HISS+SOC run on Pd2Al (Pnma), (100) surface, 5.4 Å film finished: D(E) averaged from about 0.2 eV below to about 0.2 eV above E_F = 0.379 states/eV per atom
HSE run on CaInF6(001) surface (Fm-3m), d_slab = 17.2 Å finished: D(E) averaged from about 0.2 eV below to about 0.2 eV above E_F = 1.510 states/eV per atom
r²SCAN run on MgY3Ir2RhZn2(010) surface (Amm2), d_slab = 6.2 Å finished: D(E) averaged from about 0.2 eV below to about 0.2 eV above E_F = 0.586 states/eV per atom
r²SCAN run on TiNbCAs (P-6m2), (11-20) surface, 4.9 Å film finished: D(E) averaged from about 0.2 eV below to about 0.2 eV above E_F = 0.374 states/eV per atom
GGA-PBEsol run on Ca4Au5In(110) surface (P4/mmm), d_slab = 7.6 Å finished: D(E) averaged from about 0.2 eV below to about 0.2 eV above E_F = 0.566 states/eV per atom
r²SCAN run on WMo2O8 (P-3m1), ultrathin sheet, 1 monolayer finished: D(E) averaged from about 0.2 eV below to about 0.2 eV above E_F = 0.247 states/eV per atom
HSE run on TaCrGe, film with its surfaces parallel to the (10-10) planes, film thickness ~12 Å, plane indexed on the ordered lattice, Zr replacing the outermost Ta atoms finished: D(E) averaged from about 0.2 eV below to about 0.2 eV above E_F = 0.332 states/eV per atom, spin polarization ratio near the Fermi energy = -26.58 %, highest spin moment of any atom = 2.936 μB
GGA-PBEsol run on LaZn2In (Pmma), (001) surface, 7.7 Å film (remark: doubtful) finished: D(E) averaged from about 0.2 eV below to about 0.2 eV above E_F = 0.692 states/eV per atom
optB88-vdW run on L12 TaCo3 (Pm-3m), (311) surface, 6.5 Å film finished: D(E) averaged from about 0.2 eV below to about 0.2 eV above E_F = 1.157 states/eV per atom, spin polarization ratio near the Fermi energy = -48.90 %, highest spin moment of any atom = 1.413 μB
PBEsol+D3 run on BaAu2GaAl (I-4m2) finished: D(E) averaged from about 0.2 eV below to about 0.2 eV above E_F = 0.564 states/eV per atom
GGA-PBEsol run on Hf4VC5, film with its surfaces parallel to the (001) planes, thickness ≈ 11 Å, indexed as {100} in the underlying cubic cell (remark: doubtful) finished: D(E) averaged from about 0.2 eV below to about 0.2 eV above E_F = 0.274 states/eV per atom
r²SCAN run on Cu8Se(100) surface (I4/mmm), d_slab = 7.8 Å (remark: doubtful) finished: D(E) averaged from about 0.2 eV below to about 0.2 eV above E_F = 0.292 states/eV per atom
r2SCAN+SOC run on Hf3AuCu2Zn3(10-10) surface (P-62m), d_slab = 6.0 Å finished: D(E) averaged from about 0.2 eV below to about 0.2 eV above E_F = 1.106 states/eV per atom
HSE run on RhCoZnAl (F-43m) finished: D(E) averaged from about 0.2 eV below to about 0.2 eV above E_F = 0.256 states/eV per atom, Fermi velocity averaged over the Fermi surface = 8.486 10⁵ m/s
vdW-DF3-opt2 run on V4MoPt5(110) surface (P4/mmm), d_slab = 7.6 Å finished: D(E) averaged from about 0.2 eV below to about 0.2 eV above E_F = 1.200 states/eV per atom
r²SCAN run on Ni2Ga2Al, film with its surfaces parallel to the (11-20) planes, film thickness ~8 Å, plane indexed on the ordered lattice, Sn replacing the outermost Al atoms finished: D(E) averaged from about 0.2 eV below to about 0.2 eV above E_F = 0.396 states/eV per atom
HSE run on Cd5HgO6(010) surface (C2/m), d_slab = 5.0 Å finished: D(E) averaged from about 0.2 eV below to about 0.2 eV above E_F = 0.245 states/eV per atom
r²SCAN run on AgAl3(010) surface (Pmmn), d_slab = 4.0 Å (remark: doubtful) finished: D(E) averaged from about 0.2 eV below to about 0.2 eV above E_F = 0.502 states/eV per atom
r²SCAN run on TiVW(100) surface (P4/nmm), d_slab = 10.8 Å finished: D(E) averaged from about 0.2 eV below to about 0.2 eV above E_F = 1.189 states/eV per atom
HISS+SOC run on Rh2B (Pnma), (010) surface, 7.5 Å film finished: D(E) averaged from about 0.2 eV below to about 0.2 eV above E_F = 0.528 states/eV per atom
LDA run on LaCuZnGa2 (I-4m2) finished: D(E) averaged from about 0.2 eV below to about 0.2 eV above E_F = 0.411 states/eV per atom
GGA-PBEsol run on SrMgAuAg(11-20) surface (R3m), d_slab = 14.0 Å finished: D(E) averaged from about 0.2 eV below to about 0.2 eV above E_F = 0.455 states/eV per atom
vdW-DF run on Zr3NbC2N2(11-20) surface (R-3m), d_slab = 8.1 Å finished: D(E) averaged from about 0.2 eV below to about 0.2 eV above E_F = 0.407 states/eV per atom
r²SCAN run on MgCo3Al2 (P4/mmm), (110) surface, 4.0 Å film finished: D(E) averaged from about 0.2 eV below to about 0.2 eV above E_F = 0.668 states/eV per atom, spin polarization ratio near the Fermi energy = -52.57 %, highest spin moment of any atom = 1.696 μB